DFT results

## NbO4Ti (space group I4_1md, no. 109), (110) surface plane, slab thickness = 9.4 Å
DFT (r2SCAN) results
VBM depth below vacuum: 4.88 eV

## WSSe (space group Pnma), sheet, 1 layer
DFT (r2SCAN) results
CBM depth below vacuum: 3.74 eV

## AlIn2Sb3 (space group Cm, no. 8), (010) surface plane, slab thickness = 8.6 Å
HSE12s+SOC results
workfunction: 4.38 eV

## Nb2TaVGe4Sb4 (space group I4mm)
DFT (r2SCAN) results
D_calc: 8.847 g cm⁻³
average distance from each atom to its closest neighbor: 2.729 angstrom
length of lattice vector a: 5.250 angstrom
c-axis lattice parameter: 16.28 angstrom
average nearest-neighbor distance around V (CN = 9): 2.791 angstrom
average nearest-neighbor distance around Ta (CN = 9): 2.807 angstrom

## BaSrTi2O6 (BST50) (space group R3m, no. 160)
N12 results
bulk modulus K: 125 GPa

## PtTa (space group Cmcm, no. 63), (110) surface plane, slab thickness = 10.8 Å
DFT (PBEsol) results
workfunction: 4.29 eV

## Pd3Ti2 (space group Cmcm, no. 63), (100) surface plane, slab thickness = 7.0 Å
DFT (r2SCAN) results
workfunction: 4.70 eV

## ScCuOS (space group P4/nmm), (101) surface, 16.5 Å film
hybrid DFT (HSE06) results
remark: doubtful: the cells may differ in a second way, such as a distortion that only some of them made, so their differences needn't come from the stated change
calculated VBM–CBM gap: 2.29 eV

## Mo2NNb2O9 (space group P1, no. 1), close dopant pair
DFT (r2SCAN) results
closest separation of the N atom pair: 2.907 angstrom

## SrPd2P4 (space group I4/mmm)
PET-OMAD-S (machine-learned potential) results
cell volume per atom: 19.0 Å³/atom

## AsCaIn (space group P4/nmm, no. 129)
PET-OMAD-S (machine-learned potential) results
cell volume per atom: 26.4 Å³/atom

## SnZnSe2 (space group Pmmn), neutral Se vacancy (4-fold site), 32-atom cell
hybrid DFT (HSE06) results
calculated largest energy gap near the Fermi level: 0.390 eV
calculated HOMO-LUMO energy gap ΔE_HL: 0.390 eV

## Ca2InPd4Sn (space group P-3m1, no. 164)
DFT (r2SCAN) results
near-Fermi-level density of states (DOS, window half-width ≈ 0.4 eV): 0.438 states/eV per atom

## Ba2MgP2 (space group Cmc2_1, no. 36), (100) surface plane, slab thickness = 4.4 Å
DFT (r2SCAN) results
VBM depth below vacuum: 2.43 eV

## Ge3I5La6 (space group P-1, no. 2)
DFT (r2SCAN) results
length of lattice vector a: 4.465 angstrom
b lattice parameter: 10.03 angstrom
c-axis lattice parameter: 12.16 angstrom

## PtY3Zn2 (space group P-3m1, no. 164)
mBEEF results
near-Fermi-level density of states (DOS, window half-width ≈ 0.4 eV): 0.557 states/eV per atom

## Zr2TiSn2Se10 (space group C2/m)
HSE06+D3 results
length of lattice vector a: 23.47 angstrom
b lattice parameter: 3.746 angstrom
c-axis lattice parameter: 8.976 angstrom
D_calc: 5.425 g cm⁻³
average distance from each atom to its closest neighbor: 2.630 angstrom
lattice angle β of the conventional cell: 102.7 deg

## CsRb4Br5 (space group Immm), (010) surface, 10.4 Å film
HSE12s results
VBM depth below vacuum: 6.63 eV

## HfInSe2 (space group R3m, no. 160), (11-20) surface plane, slab thickness = 3.6 Å
DFT (r2SCAN) results
remark: doubtful
workfunction: 4.14 eV

## Ca3N2 (space group P-3m1), (11-20) surface, 11.5 Å film
PBEsol+D3(BJ) results
remark: doubtful: it includes the strain energy of another functional's geometry
surface energy σ: 1.46 J/m^2

## CuMnRbTe2 (space group Imm2, no. 44)
vdW-DF-cx results
calculated largest energy gap near the Fermi level: 1.170 eV
calculated HOMO-LUMO energy gap ΔE_HL: 1.170 eV

## Al4NiRh2 (space group R-3m, no. 166)
DFT (r2SCAN) results
length of lattice vector a: 4.139 angstrom
c-axis lattice parameter: 20.03 angstrom

## Mn3PtS8 (space group R-3m, no. 166), 2D form, 1L
DFT (r2SCAN) results
hole effective mass (harmonic mean over directions): 0.750 m₀
highest spin moment of any atom: 3.127 Bohr magnetons

## FeCoPd2 (space group I4/mmm), (100) surface, 3.7 Å film
hybrid DFT (HSE06) results
remark: doubtful: the result may have an error that comes from the set-up or the analysis
highest spin moment of any atom: 3.501 Bohr magnetons

## InNbO3, V_In⁰ in a sheet, periodic cell with 30 atoms
HISS results
remark: doubtful
CBM depth below vacuum: 4.33 eV

## NbPd2Al3 (space group P4/mmm), (101) surface, 5.6 Å film
DFT (r2SCAN) results
workfunction: 4.47 eV

## CdHgTe3Zn (space group P3m1, no. 156), (11-20) surface plane, slab thickness = 4.5 Å
HSE06@PBE results
calculated lowest direct bandgap: 2.488 eV

## CoPt (space group P4/nmm, no. 129), (001) surface plane, slab thickness = 14.4 Å
MS1 results
remark: doubtful: it includes the strain energy of another functional's geometry
surface energy σ: 2.09 J/m^2

## Bi2S2Te (space group R-3m), sheet, 1 layer
r2SCAN+D3(BJ) results
calculated VBM–CBM gap: 1.69 eV

## Ag2STe3Y2 (space group Cm, no. 8)
DFT (PBEsol) results
cell volume per atom: 26.1 Å³/atom

## Pb7Sn2 (space group P-31m, no. 162)
hybrid DFT (HSE06) results
calculated VBM–CBM gap: 0.00 eV

## Ca4O6Pd (space group R-3c, no. 167), La_Ca (6-fold site), substitution level 1/16
r2SCAN+D3(BJ) results
calculated largest energy gap near the Fermi level: 1.923 eV
calculated HOMO-LUMO energy gap ΔE_HL: 0.000 eV